{"compound": "Cl atom elimination from GeOCl2 upon gas-phase electron capture to leave the GeOCl⁻ anion", "method": "ωB97M-V//ωB97X-D3(BJ)", "remark": "not checked against measurements", "thermochemical threshold energy at 0 K [eV]": -0.25}
{"compound": "gas-phase dissociative ionization e⁻ + Ir(hfac)(C2H4) → Ir(C2H4) + hfac⁺ (rearranged) + 2 e⁻", "system": "hfac: hexafluoroacetylacetonato", "method": "B2GP-PLYP-D3(BJ)//ωB97X-D3(BJ)", "remark": "not checked against measurements", "thermochemical threshold energy at 0 K [eV]": 14.09}
{"compound": "gas-phase dissociative electron attachment e⁻ + ZrMe4 → ZrMe3⁻ + CH3", "method": "r2SCAN-D4//ωB97X-D3(BJ)", "remark": "not checked against measurements", "thermochemical threshold energy at 0 K [eV]": 2.64}
{"compound": "gas-phase DEA reaction e⁻ + IrCl → Ir⁻ + Cl", "method": "r2SCAN-D4//ωB97X-D3(BJ)", "remark": "not checked against measurements; includes a large, rough spin-orbit shift", "thermochemical threshold energy at 0 K [eV]": 2.12}
{"compound": "the gas-phase dissociative electron attachment e⁻ + Mg(OAc)2 → Mg(OAc)⁻ + OAc", "method": "B2GP-PLYP-D3(BJ)//ωB97X-D3(BJ)", "remark": "not checked against measurements", "thermochemical threshold energy at 0 K [eV]": 4.68}
{"compound": "gas-phase dissociative ionization e⁻ + AsH2(NEtMe) → AsH(NEtMe)⁺ + H + 2 e⁻", "method": "r2SCAN-D4//ωB97X-D3(BJ)", "remark": "not checked against measurements", "thermochemical threshold energy at 0 K [eV]": 9.41}
{"compound": "gas-phase reaction e + ZnCl(NiPr2) → ZnCl + NiPr2⁺ + 2e with rearrangement of the cation", "method": "r2SCAN-D4//ωB97X-D3(BJ)", "remark": "not checked against measurements", "thermochemical threshold energy at 0 K [eV]": 8.10}
{"compound": "the gas-phase dissociative electron attachment e⁻ + H2Se → SeH + H⁻", "method": "ωB97M-V//ωB97X-D3(BJ)", "remark": "not checked against measurements", "thermochemical threshold energy at 0 K [eV]": 2.49}
{"compound": "production of NH2⁻ plus TiCl(NH2)2 by dissociative attachment of a free electron to vapor-phase TiCl(NH2)3", "method": "CCSD(T)//ωB97X-D3(BJ)", "remark": "not checked against measurements; some of this molecule's thresholds have a large triples correction", "thermochemical threshold energy at 0 K [eV]": 3.01}
{"compound": "the gas-phase dissociative electron attachment e⁻ + AcOMe → CH3CO + OCH3⁻", "system": "parent molecule: methyl acetate", "method": "r2SCAN-D4//ωB97X-D3(BJ)", "remark": "not checked against measurements", "thermochemical threshold energy at 0 K [eV]": 2.63}
{"compound": "gas-phase ion-pair formation e⁻ + SnH3(OMe) → SnH2(OMe)⁺ + H⁻ + e⁻", "method": "ωB97M-V//ωB97X-D3(BJ)", "remark": "not checked against measurements", "thermochemical threshold energy at 0 K [eV]": 9.67}
{"compound": "gas-phase dissociative ionization e⁻ + ZnEt(OiPr) → ZnEt + OiPr⁺ (rearranged) + 2 e⁻", "method": "r2SCAN-D4//ωB97X-D3(BJ)", "remark": "not checked against measurements", "thermochemical threshold energy at 0 K [eV]": 9.27}
{"compound": "dissociative attachment process e + AsH(CF3) → H⁻ + As(CF3) in the gas phase", "method": "CCSD(T)//ωB97X-D3(BJ)", "remark": "not checked against measurements", "thermochemical threshold energy at 0 K [eV]": 2.19}
{"compound": "gas-phase dissociative electron attachment e⁻ + TiMeF2 → TiF2 + CH3⁻", "method": "B2GP-PLYP-D3(BJ)//ωB97X-D3(BJ)", "remark": "not checked against measurements", "thermochemical threshold energy at 0 K [eV]": 2.76}
{"compound": "H atom elimination from PHBr2 upon gas-phase electron capture to leave the PBr2⁻ anion", "method": "ωB97M-V//ωB97X-D3(BJ)", "remark": "not checked against measurements", "thermochemical threshold energy at 0 K [eV]": 1.22}
{"compound": "gas-phase dissociative ionization e⁻ + tBuCOOH → tBu⁺ + HOCO + 2 e⁻", "system": "parent molecule: pivalic acid", "method": "ωB97M-V//ωB97X-D3(BJ)", "thermochemical threshold energy at 0 K [eV]": 10.48}
{"compound": "the gas-phase dissociative ionization e⁻ + Mg(SH)2 → Mg(SH)⁺ + SH + 2 e⁻", "method": "r2SCAN-D4//ωB97X-D3(BJ)", "remark": "not checked against measurements", "thermochemical threshold energy at 0 K [eV]": 10.82}
{"compound": "gas-phase dissociative electron attachment e⁻ + Si(nPr)(OMe)2 → Si(nPr)(OMe) + OCH3⁻", "method": "CCSD(T)//ωB97X-D3(BJ)", "remark": "not checked against measurements", "thermochemical threshold energy at 0 K [eV]": 1.84}
{"compound": "gas-phase dissociative ionization e⁻ + ReO2(NMe2) → ReO2 + NMe2⁺ + 2 e⁻", "method": "PBE0-D3(BJ)//ωB97X-D3(BJ)", "remark": "not checked against measurements; a ground state's spin is unsure; the ion is taken intact, though it has a lower isomer", "thermochemical threshold energy at 0 K [eV]": 13.00}
{"compound": "dissociative attachment process e + SnCl2Br → Cl⁻ + SnClBr in the gas phase", "method": "B2GP-PLYP-D3(BJ)//ωB97X-D3(BJ)", "remark": "not checked against measurements", "thermochemical threshold energy at 0 K [eV]": -1.72}
{"compound": "the gas-phase dissociative ionization e⁻ + GeMeBr3 → GeMeBr2⁺ + Br + 2 e⁻", "method": "r2SCAN-D4//ωB97X-D3(BJ)", "remark": "not checked against measurements", "thermochemical threshold energy at 0 K [eV]": 10.85}
{"compound": "dissociative electron ionisation of isolated Au(OH) (products: Au⁺, OH, 2 e⁻)", "method": "r2SCAN-D4//ωB97X-D3(BJ)", "remark": "not checked against measurements", "thermochemical threshold energy at 0 K [eV]": 12.08}
{"compound": "the gas-phase dissociative ionization e⁻ + SiHBr2 → SiBr2⁺ + H + 2 e⁻", "method": "PBE0-D3(BJ)//ωB97X-D3(BJ)", "remark": "not checked against measurements", "thermochemical threshold energy at 0 K [eV]": 11.18}
{"compound": "the gas-phase dissociative ionization e⁻ + SiMe2Br → SiMeBr + CH3⁺ + 2 e⁻", "method": "ωB97M-V//ωB97X-D3(BJ)", "remark": "not checked against measurements", "thermochemical threshold energy at 0 K [eV]": 12.02}
{"compound": "gas-phase dissociative ionization e⁻ + AlMe2(NEt2) → AlMe(NEt2)⁺ + CH3 + 2 e⁻", "method": "ωB97M-V//ωB97X-D3(BJ)", "remark": "not checked against measurements", "thermochemical threshold energy at 0 K [eV]": 9.26}
{"compound": "gas-phase dissociative ionization e⁻ + GeCl(NMe2) → GeCl + NMe2⁺ + 2 e⁻", "method": "B2GP-PLYP-D3(BJ)//ωB97X-D3(BJ)", "remark": "not checked against measurements; a ground state's spin is unsure; the ion is taken intact, though it has a lower isomer", "thermochemical threshold energy at 0 K [eV]": 12.22}
{"compound": "gas-phase dissociative ionization e⁻ + BuPO3H2 → nBu + PO(OH)2⁺ + 2 e⁻", "system": "parent molecule: butylphosphonic acid", "method": "ωB97M-V//ωB97X-D3(BJ)", "remark": "not checked against measurements", "thermochemical threshold energy at 0 K [eV]": 11.95}
{"compound": "dissociative attachment process e + CH2SH → H⁻ + HSCH in the gas phase", "system": "parent molecule: sulfanylmethyl radical", "method": "CCSD(T)//ωB97X-D3(BJ)", "remark": "not checked against measurements", "thermochemical threshold energy at 0 K [eV]": 2.98}
{"compound": "gas-phase EI fragmentation pathway SbCl3(OH2) + e⁻ → SbCl2(OH2) + Cl⁺ + 2e⁻", "method": "PBE0-D3(BJ)//ωB97X-D3(BJ)", "remark": "not checked against measurements", "thermochemical threshold energy at 0 K [eV]": 16.40}
{"compound": "the gas-phase dissociative electron attachment e⁻ + CF3NO → CF2NO⁻ + F", "system": "parent molecule: trifluoronitrosomethane", "method": "PBE0-D3(BJ)//ωB97X-D3(BJ)", "remark": "not checked against measurements", "thermochemical threshold energy at 0 K [eV]": 2.12}
{"compound": "gas-phase dissociative electron attachment e⁻ + HtBu-amd → (CH3)3CNHC(CH2)NC(CH3)3⁻ + H", "system": "parent molecule: N,N'-di-tert-butylacetamidine", "method": "PBE0-D3(BJ)//ωB97X-D3(BJ)", "remark": "not checked against measurements", "thermochemical threshold energy at 0 K [eV]": 2.67}
{"compound": "electron-induced heterolysis Rh(PF3)3 → Rh(PF3)2⁺ + PF3⁻ in the gas phase", "method": "r2SCAN-D4//ωB97X-D3(BJ)", "remark": "not checked against measurements", "thermochemical threshold energy at 0 K [eV]": 9.18}